First-principles data

We ran DFT-PBEsol on a thin (100)-oriented layer of EuZnSbF (~8 Å thick, outermost Sb replaced by As) and found that its net moment is 1.75 μB/atom.

When the (10-10) surface of beta-Ge3N4 (space group P63/m) (13.9 Å film) is calculated with DFT-HSE06, the calculated band gap is 2.69 eV.

We ran DFT-PBEsol on the Ir_Ta defect (6-fold site) in epsilon-TaN (space group P-62m) (1/18 substitution) and found that its substitution energy is 5.04 eV.

When the CaTiSb2(11-20) surface (space group R3m) (film 4.0 angstroms in thickness) is calculated with DFT-HSE06 (remark: doubtful: this k-mesh is coarse for a metal), the ionization energy is 4.68 eV.

When the MnAu4Ag(101) surface (space group P4/mmm) (film 12.5 angstroms in thickness) is calculated with DFT-HSE06 (remark: not the ground state), the net moment is 0.78 μB/atom.

We ran r2SCAN+D3(BJ) on a neutral Se vacancy (site 1 of 3) in HfSn2Se6 (space group P-3m1) (36-atom cell) and found that its mean outward shift of the defect site's first shell of neighbours is 0.077 Å and its largest shift of a host atom is 0.077 Å.

When the FeIr2(100) surface (space group C2/m) (film 18.6 angstroms in thickness) is calculated with HSE12s (remark: not the ground state; doubtful), the work function is 4.76 eV.

We ran DFT-r2SCAN on the (010) surface of NiAgIn2 (space group Imm2) (8.6 Å film) (remark: doubtful: the cells may differ in a second way, such as a distortion that only some of them made, so their differences needn't come from the stated change) and found that its density of states within about 0.2 eV of the Fermi level is 0.503 states/eV per atom.